Simulation summary

formula	symmetry	case	functional	result
V3Mn	Fm-3m, cubic	-	DFT-r2SCAN	a 5.824 angstrom; density ρ 6.986 g/cm³; mean nearest-neighbour distance 2.522 angstrom; smallest interatomic separation 2.522 angstrom
La2Pd3CuAl4	P-4m2	Ni substituting for Cu, 1 in 4	DFT-r2SCAN	a 4.398 angstrom; unit-cell edge length c 10.06 angstrom; avg. dopant–NN distance (4 neighbors) 2.457 angstrom; atomic volume change ΔΩ/Ω_0 -0.334 %